Within r²SCAN, Gd2Th2UO10 (Immm) is found to have a K0 of 194 GPa. Within r²SCAN, Na2ZnGeO4 (Pc) is found to have a magnetic moment of 0.0 μB per atom. Within r2SCAN+rVV10, SbO(AsO4) (C2/c) is found to have a heat of formation of -1.4 eV per atom. Within r²SCAN, Mg5OsTe36O78 (P3) is found to have a calculated band gap of 0.8 eV.